- Fe3CoNi (No. 160): EAM (force field) (remark: not the ground state) bulk modulus B0 140 GPa
- Zn3Se2S (No. 119): Stillinger-Weber (force field) bulk modulus B0 76 GPa